DFT results

rutile SnO₂ in P4₂/mnm, No. 136 (uniaxially strained by +1.5% along [001]) was studied in HSE06@PBE, where its theoretical E_gap equals 2.2 eV. Experimentally, SnO2 (P42/mnm) has a band gap of 3.6 eV (n-type).